Calculated properties

- Sr₄GeSe₅ [I4], on the lattice of Ca4GeSe5: LDA calculated minimum direct energy gap 1.808 eV
- WCo₂ [Fd3̄m]: HSE06 (remark: without LO-TO splitting) top zone-centre optical mode 429 1/cm
- LaRu₂Si₂N [I4/mmm], +1.5% uniaxial strain along [110]: GGA-PBEsol mean atomic volume 16 Å^3/atom
- Ta₃Mo₃Al₂C₄ [P3̄m1]: GGA-PBEsol elastic stiffness constant C33 377.8 GPa, elastic stiffness constant C44 161.1 GPa, Poisson's ratio νH in the Hill approximation 0.248, aggregate compressional wave velocity VP 6.440 km s⁻¹, transverse acoustic velocity vT in polycrystalline form 3.727 km s⁻¹, Debye temperature ΘD from the average sound velocity 528.9 K
- TaPd [P4/nmm], -3% biaxial strain in the (001) plane: r2SCAN+rVV10 density of states N(E) averaged over approximately EF ± 0.2 eV 0.486 states/eV per atom, E(ε) − E(0) 27.58 meV atom⁻¹, average in-plane stress (tensile positive) -8.425 GPa
- W₃Fe₅ [P4/mmm]: GGA-PBEsol net magnetic moment μ 1.1 μB per atom
- ordered Lu₂S₂Te₀.₅Se₀.₅ [C2/m]: HISS calculated band gap Eg 2.9 eV
- HfAl2Si [I4/mmm]: HSE06 density of states N(E) averaged over approximately EF ± 0.2 eV 0.314 states/eV per atom, mean carrier speed at the Fermi energy 6.884 10⁵ m/s